- MoSi₂ in I4/mmm, free-standing (110) nanofilm (thickness 2.27 nm), 10-layer slab: r2SCAN meta-GGA Fermi-level DOS per atom 0.270 states/(eV atom)
- Al₃Hf in I4/mmm, freestanding [110]-oriented nanowire, 1.28 nm in diameter,, D0_22, 42-atom repeat unit (Al₃₁Hf₁₁): r2SCAN meta-GGA Fermi-level DOS per atom 0.634 states/(eV atom)
- Al₃Pt₂ in P-3m1, freestanding [2-1-10]-oriented nanowire, 0.49 nm in diameter,, 5-atom Al₃Pt₂ repeat unit: RPBE on rescaled r2SCAN geometries (remark: partly reconstructed from the ideal cut) Fermi-level DOS per atom 0.347 states/(eV atom)
- Re in P6₃/mmc, freestanding [0001]-oriented nanowire, 0.65 nm in diameter,, 10-atom repeat unit: RPBE on rescaled r2SCAN geometries Fermi-level DOS per atom 0.889 states/(eV atom)
- amorphous Ti₄₈Si₁₂C₄₀ (a-Ti₄₈Si₁₂C₄₀), amorphized by a melt-quench cycle: LDA on PBEsol geometries (remark: some light atoms bonded to each other; a learned potential made the glass) g(EF) 0.48 states/(eV atom)
- amorphous Ti₄₈C₁₂N₄₀ (a-Ti₄₈C₁₂N₄₀), amorphized by a melt-quench cycle: LDA on PBEsol geometries (remark: some light atoms bonded to each other; a learned potential made the glass) g(EF) 0.40 states/(eV atom)
- HfN in Fm-3m, free-standing (100) nanofilm (thickness 0.9 nm), 4-layer slab: r2SCAN meta-GGA Fermi-level DOS per atom 0.457 states/(eV atom)